Calculated properties

Task: estimate the DFT (PBE) result for Hf substituting for Ta in TaP (P-6m2) (under -1.2% of biaxial strain in the (0001) plane, 1 in 18).
Answer: density of electronic states g(E) within roughly 0.4 eV on either side of the Fermi level 0.215 states/eV per atom

Q: What does DFT (PBE) give for Ta incorporated on the W sublattice in tetragonal WGe$_{2}$ (I4/mmm) (x_Ta = 11.1%)?
A: The unit cell dimension a is 3.348 Å, the unit cell dimension c is 8.312 Å, the average of the 10 shortest interatomic distances from the doping site is 2.754 Å and the lattice volume change on a per-atom basis is 0.705 %.

Task: estimate the PBEsol+D3(BJ) result for a freestanding sheet of 4H-SnS$_{2}$ (3 monolayers) (remark: doubtful).
Answer: E$_{vac}$ − E$_{VBM}$ 6.41 eV
Experiment gives SnS2 (P-3m1) an ionisation energy of 6.44 eV (single crystal, 300 K, slight surface contamination, possible band bending, XPS).

Q: What does DFT (PBE) give for the (100) surface of In2O3 (Pbcn) (4.0 Å film)?
A: The calculated band gap is 0.94 eV.
As measured, bulk In2O3 (Ia-3) has a band gap of 2.6 eV.

Q: What does DFT (PBEsol) give for monoclinic HfO$_{2}$ (010) (P2$_{1}$/c) (10.3 Å thick film) (remark: doubtful: the cell's symmetry or starting geometry may have kept it from a lower structure)?
A: The electron affinity is 1.70 eV.
When HfO2 (phase not stated) is measured, the electron affinity is 2.7 eV.

Q: What does DFT (LDA) give for the (11-20) surface of NiCuAl3 (P3m1) (4.1 Å film)?
A: The density of electronic states g(E) within roughly 0.2 eV on either side of the Fermi level is 0.471 states/eV per atom.

Q: What does SevenNet-0 (machine-learned potential) give for monoclinic CuNa$_{2}$F$_{4}$ (P2$_{1}$/c)?
A: The formation energy per atom is -2.23 eV per atom.

Q: What does HSE03 give for GeSi2O6 (C2)?
A: The calculated band gap is 6.40 eV.

Q: What does DFT (LDA) give for rhombohedral BiSbSe$_{3}$ (R3m) (remark: doubtful: it includes the strain energy of another functional's geometry)?
A: The formation energy per atom is -0.30 eV per atom.

Q: What does PET-MAD-S 1.6 (machine-learned potential) give for the (101) surface of Ir2Cu (I4/mcm) (8.8 Å film)?
A: The surface energy per unit area is 1.55 J m⁻².

Q: What does DFT (LDA) give for SnPt3S2Se6 (P3m1)?
A: The density of electronic states g(E) within roughly 0.4 eV on either side of the Fermi level is 0.163 states/eV per atom.

Task: estimate the DFT (PBE) result for hexagonal WO$_{3}$ (11$\bar{2}$0) (P6/mmm) (5.0 Å thick film).
Answer: surface energy per unit area 1.84 J m⁻²

Task: estimate the PW91 result for orthorhombic SnO$_{2}$ (Pbca).
Answer: calculated max. energy gap near E$_{F}$ 1.308 eV and calculated energy separation between the highest filled and lowest empty states 1.308 eV
As measured, SnO2 (tetragonal) has a band gap of 3.6 eV (bulk value).

Q: What does DFT (PBE) give for tetragonal Al$_{2}$Fe$_{3}$Mo$_{3}$C$_{2}$ (P$\bar{4}$m2)?
A: The unit cell dimension a is 4.002 Å and the unit cell dimension c is 7.914 Å.

Q: What does DFT (PBEsol) give for Se incorporated on the Br sublattice in trigonal VMg$_{2}$Br$_{6}$ (P$\bar{3}$1m) (x_Se = 16.7%)?
A: The calculated max. energy gap near E$_{F}$ is 0.463 eV and the calculated energy separation between the highest filled and lowest empty states is 0.094 eV.

Task: estimate the DFT (PBE) result for a neutral Ga vacancy defect in zinc-blende GaN (calculated in a cell of 32 atoms).
Answer: average outward displacement of the defect's nearest neighbors 0.201 Å and max. displacement of host atoms 0.201 Å

Q: What does AM05 give for a (010)-oriented slab of NiSi (approximately 10 Å thick)?
A: The density of electronic states g(E) within roughly 0.2 eV on either side of the Fermi level is 0.359 states/eV per atom.

Q: What does DFT (r2SCAN) give for a (110) film of LiZnP (about 8 Å thick, with Hg for the outermost Li)?
A: The calculated band gap is 0.00 eV.

Task: estimate the PBEsol+D3(BJ) result for a neutral As vacancy defect (site 5 of 5) in trigonal Ga$_{6}$PAs$_{5}$ (P3m1) (relative to the pure elements, supercell of 36 atoms).
Answer: energy of formation 2.98 eV

Q: What does r2SCANh give for Bi incorporated on the Ti sublattice in macedonite (TiPbO$_{3}$) (x_Bi = 25%)?
A: The calculated max. energy gap near E$_{F}$ is 1.901 eV, the calculated energy separation between the highest filled and lowest empty states is 1.101 eV, the net μ$_{spin}$ per cell is 1 μB and the maximum spin magnetic moment on a single atom is 0.222 μB.

Q: What does DFT (r2SCAN) give for O incorporated on the N sublattice (site 1 of 2) in monoclinic Hf$_{3}$CN$_{2}$ (C2/c) (1-in-12 replacement)?
A: The unit cell dimension a is 5.602 Å, the b-axis lattice constant is 9.684 Å, the unit cell dimension c is 5.596 Å, the average of the 6 shortest interatomic distances from the doping site is 2.362 Å and the lattice volume change on a per-atom basis is 0.126 %.

Task: estimate the LDA+SOC result for rhombohedral AlAg (R$\bar{3}$m) (remark: doubtful).
Answer: density of electronic states g(E) within roughly 0.4 eV on either side of the Fermi level 0.351 states/eV per atom

Task: estimate the DFT (r2SCAN) result for the (11-20) surface of Pb2TeS (R-3m) (6.5 Å film).
Answer: surface energy per unit area 0.53 J m⁻²

Q: What does DFT (r2SCAN) give for cubic ZrCu (Pm$\bar{3}$m)?
A: The calculated band gap is 0.00 eV.